DFT results

1. Hf2NTi in R-3m: r2SCAN meta-GGA mean surface energy of the equilibrium morphology 1.849 J/m2, relative area of the most exposed facet family in the Wulff construction 52 %, flatness of the equilibrium crystal habit 1, equilibrium crystal shape (ECS) elongation 1.05, sphericity of the equilibrium crystal shape 0.92, formation energy at a particle size of 5 nm -0.688 eV atom⁻¹
2. BaIrO3 in Cmcm: r2SCAN meta-GGA mean surface energy of the equilibrium morphology 0.915 J/m2, relative area of the most exposed facet family in the Wulff construction 48 %, flatness of the equilibrium crystal habit 1.02, equilibrium crystal shape (ECS) elongation 1.14, sphericity of the equilibrium crystal shape 0.93, formation energy at a particle size of 5 nm -1.685 eV atom⁻¹
3. HfN3Ta in Pnma: r2SCAN meta-GGA (remark: with most of the surface rearranged) mean surface energy of the equilibrium morphology 1.092 J/m2, relative area of the most exposed facet family in the Wulff construction 78 %, flatness of the equilibrium crystal habit 1.06, equilibrium crystal shape (ECS) elongation 2.22, sphericity of the equilibrium crystal shape 0.79, formation energy at a particle size of 5 nm -1.358 eV atom⁻¹
4. Al3C4Zr2 in P6_3/mmc: r2SCAN meta-GGA mean surface energy of the equilibrium morphology 2.07 J/m2, flatness of the equilibrium crystal habit 1.16, equilibrium crystal shape (ECS) elongation 1, formation energy at a particle size of 5 nm -0.398 eV atom⁻¹
5. GaNaP in C2/m: GGA-PBEsol mean surface energy of the equilibrium morphology 0.38 J/m2, relative area of the most exposed facet family in the Wulff construction 40 %, flatness of the equilibrium crystal habit 1.714, equilibrium crystal shape (ECS) elongation 1.25, sphericity of the equilibrium crystal shape 0.80, formation energy at a particle size of 5 nm -0.313 eV atom⁻¹
6. GeTeTh in I4/mmm: r2SCAN meta-GGA mean surface energy of the equilibrium morphology 0.49 J/m2, relative area of the most exposed facet family in the Wulff construction 62 %, flatness of the equilibrium crystal habit 3.194, equilibrium crystal shape (ECS) elongation 1, sphericity of the equilibrium crystal shape 0.73, formation energy at a particle size of 5 nm -0.997 eV atom⁻¹
7. Ca6Pb5 in Ibam: r2SCAN+rVV10 mean surface energy of the equilibrium morphology 0.70 J/m2, relative area of the most exposed facet family in the Wulff construction 24 %, flatness of the equilibrium crystal habit 1.258, equilibrium crystal shape (ECS) elongation 1.04, sphericity of the equilibrium crystal shape 0.95, formation energy at a particle size of 5 nm -0.453 eV atom⁻¹
8. LiN2NiSr2 in Pmmm: r2SCAN meta-GGA mean surface energy of the equilibrium morphology 0.94 J/m2, formation energy at a particle size of 5 nm -0.502 eV atom⁻¹
9. CoAs in Pnma: GGA-PBEsol mean surface energy of the equilibrium morphology 1.20 J/m2, relative area of the most exposed facet family in the Wulff construction 35 %, flatness of the equilibrium crystal habit 1.1, equilibrium crystal shape (ECS) elongation 1, sphericity of the equilibrium crystal shape 0.93, formation energy at a particle size of 5 nm -0.241 eV atom⁻¹
10. CrGe2 in P6_222: GGA-PBEsol mean surface energy of the equilibrium morphology 1.321 J/m2, relative area of the most exposed facet family in the Wulff construction 47 %, flatness of the equilibrium crystal habit 1, equilibrium crystal shape (ECS) elongation 1.09, sphericity of the equilibrium crystal shape 0.96, formation energy at a particle size of 5 nm 0.136 eV atom⁻¹
11. AuCsNa3 in R-3m: r2SCAN+rVV10 (remark: with most of the surface rearranged) mean surface energy of the equilibrium morphology 0.13 J/m2, relative area of the most exposed facet family in the Wulff construction 47 %, flatness of the equilibrium crystal habit 2.133, equilibrium crystal shape (ECS) elongation 1, formation energy at a particle size of 5 nm -0.034 eV atom⁻¹
12. AlMnNi6 in Fm-3m: r2SCAN meta-GGA mean surface energy of the equilibrium morphology 2.26 J/m2, relative area of the most exposed facet family in the Wulff construction 56 %, flatness of the equilibrium crystal habit 1, equilibrium crystal shape (ECS) elongation 1, sphericity of the equilibrium crystal shape 0.94, formation energy at a particle size of 5 nm -0.099 eV atom⁻¹